Simulation summary

With DFT (r2SCAN), we obtain for Ba2HfNbO6 (space group #225) a majority-minus-minority spin polarisation of the current of 0.00 %, a lowest Drude plasma frequency in any crystal direction of 2.78 eV, a maximum directional plasma frequency ωp,max of 2.78 eV, a ρ0λ of 27.5 10⁻¹⁶ Ω m², a resistivity–mean free path product along the most favorable axis of 27.5 10⁻¹⁶ Ω m² and a ρλ along the worst axis of 27.5 10⁻¹⁶ Ω m².

With DFT (r2SCAN), we obtain for TiCl2 (space group #164) a majority-minus-minority spin polarisation of the current of 0.00 %, a lowest Drude plasma frequency in any crystal direction of 0.87 eV, a maximum directional plasma frequency ωp,max of 4.32 eV, a ρ0λ of 15.9 10⁻¹⁶ Ω m², a resistivity–mean free path product along the most favorable axis of 10.9 10⁻¹⁶ Ω m² and a ρλ along the worst axis of 215.8 10⁻¹⁶ Ω m².

Calculations on D019 Ti3Al with DFT (r2SCAN) yield a majority-minus-minority spin polarisation of the current of 0.00 %, a lowest Drude plasma frequency in any crystal direction of 1.64 eV, a maximum directional plasma frequency ωp,max of 3.15 eV, a ρ0λ of 26.3 10⁻¹⁶ Ω m², a resistivity–mean free path product along the most favorable axis of 14.2 10⁻¹⁶ Ω m² and a ρλ along the worst axis of 45.9 10⁻¹⁶ Ω m².

With DFT (r2SCAN), we obtain for Ti3Pd2CdO (space group Fd-3m) a majority-minus-minority spin polarisation of the current of 0.00 %, a lowest Drude plasma frequency in any crystal direction of 2.02 eV, a maximum directional plasma frequency ωp,max of 2.02 eV, a ρ0λ of 28.2 10⁻¹⁶ Ω m², a resistivity–mean free path product along the most favorable axis of 28.2 10⁻¹⁶ Ω m² and a ρλ along the worst axis of 28.2 10⁻¹⁶ Ω m².

Calculations on PrPaNi2In (space group #65) with DFT (r2SCAN) yield a majority-minus-minority spin polarisation of the current of 0.00 %, a lowest Drude plasma frequency in any crystal direction of 2.77 eV, a maximum directional plasma frequency ωp,max of 3.39 eV, a ρ0λ of 17.3 10⁻¹⁶ Ω m², a resistivity–mean free path product along the most favorable axis of 14.7 10⁻¹⁶ Ω m² and a ρλ along the worst axis of 21.6 10⁻¹⁶ Ω m².

With DFT (r2SCAN), we obtain for AgTe2 (space group #164) a majority-minus-minority spin polarisation of the current of 0.00 %, a lowest Drude plasma frequency in any crystal direction of 6.42 eV, a maximum directional plasma frequency ωp,max of 7.73 eV, a ρ0λ of 11.2 10⁻¹⁶ Ω m², a resistivity–mean free path product along the most favorable axis of 9.3 10⁻¹⁶ Ω m² and a ρλ along the worst axis of 12.4 10⁻¹⁶ Ω m².

Calculations on LiMg2Bi2 (space group #164) with r²SCAN+rVV10 yield a majority-minus-minority spin polarisation of the current of 0.00 %, a root mean square Fermi velocity of 4.82 10⁵ m/s, a lowest Drude plasma frequency in any crystal direction of 3.15 eV, a ρ0λ of 17.2 10⁻¹⁶ Ω m², a resistivity–mean free path product along the most favorable axis of 11.0 10⁻¹⁶ Ω m² and a ρλ along the worst axis of 24.0 10⁻¹⁶ Ω m².

With DFT (r2SCAN), we obtain for MgTi3N (space group #221) a majority-minus-minority spin polarisation of the current of 0.00 %, a lowest Drude plasma frequency in any crystal direction of 3.25 eV, a maximum directional plasma frequency ωp,max of 3.25 eV, a ρ0λ of 14.9 10⁻¹⁶ Ω m², a resistivity–mean free path product along the most favorable axis of 14.9 10⁻¹⁶ Ω m² and a ρλ along the worst axis of 14.9 10⁻¹⁶ Ω m².